Simulation summary

When PtNiSc2 (Fm-3m) is calculated with DFT (r2SCAN), the hyperbolic bandwidth is 0.00 eV, the chroma C* is 14, the CIELAB lightness is 67, the a* value is 6, the b* (yellowness/blueness) is 12 and the plasma energy (minimum over polarisation directions) is 6.09 eV. We ran DFT (r2SCAN) on Ba2CaHg2 (I4/mmm) and found that its hyperbolic bandwidth is 0.00 eV, its chroma C* is 4, its CIELAB lightness is 81, its a* value is 0.00, its b* (yellowness/blueness) is 4 and its plasma energy (minimum over polarisation directions) is 2.24 eV. We ran DFT (r2SCAN) on In2MgLi2 (R-3m) and found that its hyperbolic bandwidth is 0.00 eV, its chroma C* is 0.00, its CIELAB lightness is 87, its a* value is 0.00, its b* (yellowness/blueness) is 0.00 and its plasma energy (minimum over polarisation directions) is 4.76 eV. We ran r2SCAN+rVV10 on Ga2Nb3 (P4/mbm) and found that its hyperbolic bandwidth is 0.00 eV, its chroma C* is 2, its CIELAB lightness is 76, its a* value is 0.00, its b* (yellowness/blueness) is 2 and its plasma energy (minimum over polarisation directions) is 3.15 eV.